Calculated properties

[r²SCAN+rVV10] AlZnAsS (R3m, #160), (11-20) face, 7.8 Å film (remark: doubtful: it includes the strain energy of another functional's geometry): surface energy = 0.77 J/m2
[r²SCAN] RuTa2 (I4/mmm, #139), (001) face, 19.3 Å film: surface energy = 3.87 J/m2
[HSE] NbRh (P2/m), (001) surface, 11.3 Å film (remark: doubtful: it includes the strain energy of another functional's geometry): surface energy = 2.19 J/m2
[HSE] La4YGa5 (P4/mmm), (101) surface, 14.4 Å film (remark: doubtful: it includes the strain energy of another functional's geometry): surface energy = 1.19 J/m2